At the LDA level, the (001) face of cubic Na3AsS4 (I-43m, No. 217) (10.5 Å thin film) shows an ionisation energy of 5.97 eV.